First-principles data

Mg3Mn2N4 in Cmcm by DFT (r2SCAN) → net spin moment 0.00 Bohr magnetons per atom
ordered CdTe0.25Se0.75 in P-4m2 by r2SCAN+rVV10 → formation energy per atom -0.66 eV per atom
Sr2CoSe4 in Pc by DFT (r2SCAN) → net spin moment 0.00 Bohr magnetons per atom
moissanite-6H (carborundum), (10-10) surface by DFT (r2SCAN) → E_surf 3.59 J/m2 [measured: SiC (phase not stated): mean surface energy 2.8 J/m² (ceramic)]
AlCu3Fe8O16 in P-4m2 by r2SCAN+U (remark: the magnetic order is undecided) → largest atomic magnetic moment 3.97 Bohr magnetons, μ0M 0.39 T, energy of the lowest non-ferromagnetic order relative to the ferromagnetic state -37 meV per magnetic atom
CoCuF7Sc in P-1 by r2SCAN+U → net spin moment 0.03 Bohr magnetons per atom
HfMnZn2 in R-3m by DFT (r2SCAN) → largest atomic magnetic moment 3.65 Bohr magnetons, μ0M 0.00 T, absolute DOS spin polarization at EF 0.00 %, energy of the lowest non-ferromagnetic order relative to the ferromagnetic state -98 meV per magnetic atom
KNa2NiO2 in I4/mmm by DFT (r2SCAN) → elastic shear modulus 11 GPa, Young's modulus E 31 GPa
YCoAl4 in Pmma, (001) surface, no spin by DFT (r2SCAN) → workfunction 3.67 eV
calcium zirconium borate (CaZr(BO3)2) in R-3 by AFQMC on cohesion (with the RPA's size correction) → auxiliary-field QMC cohesive energy E_coh 6.86 eV per atom, correlation share of E_coh 27 %
Co3AuO6 in P63/mmc by r2SCAN+U → ρ 6.82 g/cc, ΔE vs. competing phases 251 meV per atom, DOS at the Fermi level 0.14 per eV per atom
Ba3HfIrO18Ta4Tl3 in P-3m1 by DFT (r2SCAN) → incompressibility 190 GPa
Ga5NiSiSr2 in Pma2 by DFT (r2SCAN) → formation energy per atom -0.50 eV per atom
Ge2O6Ta in Pc by DFT (r2SCAN) → calculated band gap 2.10 eV
Mo3Ni2O8 in P6_3mc by r2SCAN+U+rVV10 → ρ 6.29 g/cc, ΔE vs. competing phases 130 meV per atom
SnTe3Ti5 in Cm by DFT-PBEsol → elastic shear modulus 39 GPa, Young's modulus E 100 GPa
Ba2Ge2NiP5 in C2/m by the learned potential PET-OMATPES, at its own relaxed structure and not DFT's → V0 (MLIP-relaxed structure) 23.64 Å3/atom, formation energy from a machine learning potential at its own optimized geometries -0.605 eV per atom, MLIP energy above competing phases (MLIP-relaxed structures) 140 meV per atom
(10-12) Al2CrRu3 surface in P-3m1 by DFT (r2SCAN) → E_surf 2.45 J/m2
La8CoFe3Ti4Si4N12 in P-42m by DFT (r2SCAN) → calculated band gap 0.00 eV
KInSe2 in R-3m by DFT (r2SCAN) → elastic shear modulus 22 GPa, Young's modulus E 56 GPa
Fe2Nb4O13 in P-1 by r2SCAN+U+rVV10 → largest atomic magnetic moment 3.99 Bohr magnetons, μ0M 0.00 T, energy of the lowest non-ferromagnetic order relative to the ferromagnetic state -13.3 meV per magnetic atom
ordered ZnZr0.5Ti0.5Te3 in Pm, spin-restricted by r2SCAN+rVV10 → volume 29.7 Å3/atom
Cd4Hg3I2Te6 in Cm by DFT (r2SCAN) → elastic shear modulus 9 GPa, Young's modulus E 25 GPa
Mn2O7Y2 in Fd-3m, couplings: orders-hse06, transition: Curie, tesla: 5 by classical Monte Carlo in a field (on HSE06's couplings and r2SCAN+U's moments) → ΔS_max magnitude (0–5 T) 10.4 J/(kg K), maximum volumetric magnetic entropy change for a field change of 5 T 56 mJ/(cm³ K)